Calculated properties

At the r2SCAN level, cubic C1 Mg1 Ti3 (space group Pm-3m) shows a N(E) within ~0.4 eV of EF of 0.573 states/eV per atom.

According to HSE06, tetragonal Ni1 P1 Zr4 (space group P4/mcc) has a N(E) within ~0.4 eV of EF of 0.644 states/eV per atom.

At the PBEsol level, the (11-20) surface plane of rhombohedral Cr1 N1 Si1 Ti1 (space group R3m) (8.7 Å film) shows a N(E) within ~0.2 eV of EF of 0.760 states/eV per atom, an electron spin polarization in an energy window around EF of 5.04 % and a highest spin magnetic moment among all atomic sites of 0.895 Bohr magnetons.

At the optB88-vdW level, a neutral As vacancy in In2AlPAs2 (space group P-3m1) (24-atom cell) shows a N(E) within ~0.4 eV of EF of 0.344 states/eV per atom.

According to MS0, a (100) thin film of In1 N1 Sr1 (about 10 Å thick (on the ordered crystal's own axes)) has a N(E) within ~0.2 eV of EF of 0.237 states/eV per atom.

At the r2SCAN level, Cl at the S position (8-fold site) in tetragonal Cs1 Cu4 S3 (space group P4/mmm) (16.7% Cl) (remark: doubtful: the average over energy may be far from the value at the Fermi level itself, and can even change the other way) shows a N(E) within ~0.4 eV of EF of 0.406 states/eV per atom.

At the mBEEF level, the (11-20) surface plane of trigonal ordered Mg₀.₅Zn₀.₅S (space group P3m1) (9.7 Å film) (remark: doubtful: it includes the strain energy of another functional's geometry) shows a surface energy σ of 0.50 J/m^2.

At the r2SCAN level, the (001) surface plane of monoclinic Ag2 Pd3 Sn1 (space group P2/m) (6.9 Å film) shows a ⟨dNN⟩ of 2.761 Å, a separation of the film's two opposite outermost atomic planes of 4.680 Å and a minimum atomic pair distance r_min of 2.733 Å.

At the PBEsol level, the (0001) surface plane of rhombohedral Ir3 Ta1 (space group R-3m) (4.5 Å film) shows a work function of 4.95 eV.

According to r2SCAN, Ga at the Si position in monoclinic Mg1 O7 Si2 Sn1 (space group C2) (1 in 6) has a calculated maximum bandgap in the neighbourhood of the Fermi energy of 4.003 eV and a calculated energy gap between occupied and unoccupied states of 0.000 eV.

At the MEAM (force field) level, the (10-10) surface plane of hexagonal Co3 Ni1 (space group P6₃/mmc) (8.5 Å film) shows a surface energy σ of 1.85 J/m^2.

At the HSEsol level, the (100) surface of Ni3B (space group Cmcm) (6.8 Å film) shows a calculated band gap of 0.00 eV. In experiments on bulk Ni3B (Pnma), the band gap is 0 eV (a metal, no gap).

According to HSE06, a neutral Ge vacancy defect in tetragonal Ge1 Ni2 P1 Y1 (space group I4mm) (25-atom cell, from the pure elements) (remark: doubtful: it includes the strain energy of another functional's geometry) has an energy of formation of 2.46 eV.

According to r2SCAN, the (11-20) surface plane of hexagonal Al1 As1 Ca1 O1 (space group P6₃mc) (3.9 Å film) has a surface energy σ of 0.80 J/m^2.

At the PBEsol level, orthorhombic ordered Cd₀.₈Zn₀.₂S₀.₈Te₀.₂ (space group Imm2) (remark: without LO-TO splitting) shows a highest optical phonon frequency at Γ of 284 cm-1.

At the LDA level, the (100) surface plane of tetragonal Cu1 In1 Sn1 (space group P4/nmm) (6.7 Å film) shows a work function of 4.50 eV.

At the HISS level, the (110) surface of SrAsH (space group P21/m) (6.3 Å film) shows a calculated band gap of 2.27 eV.

At the PBEsol+SOC level, tetragonal N2 Te1 U2 (space group I4/mmm) shows a net spin moment of 0.67 Bohr magnetons per atom.

At the TM level, orthorhombic C7 Hf4 Nb2 Ti1 (space group Imm2) shows a N(E) within ~0.4 eV of EF of 0.247 states/eV per atom.

According to RS-DDH, monoclinic ordered K₀.₅Na₀.₅TlO (space group Cm) has a calculated maximum bandgap in the neighbourhood of the Fermi energy of 2.328 eV and a calculated energy gap between occupied and unoccupied states of 2.328 eV.

At the vdW-DF3-opt2 level, the (110) surface plane of tetragonal Pd2 Sc3 (space group P4/mmm) (9.2 Å film) (remark: doubtful: it includes the strain energy of another functional's geometry) shows a surface energy σ of 1.30 J/m^2.

At the PBEsol level, the (100) surface of HgS (space group Pmn21) (9.6 Å film) shows an electron affinity χ of 5.05 eV.

According to HSE06, Zr at the Hf position in rhombohedral C1 Hf2 Sn1 (space group R-3m) (1 in 14) has a N(E) within ~0.4 eV of EF of 0.378 states/eV per atom.

According to r2SCAN+SOC, a neutral Sr vacancy defect (next to 12 Al, 3 Ca and 1 Sr) in monoclinic ordered Sr₀.₇₅Ca₀.₂₅Al₂ (space group Cm) (36-atom cell, from the pure elements) (remark: doubtful: it includes the strain energy of another functional's geometry) has an energy of formation of 1.96 eV.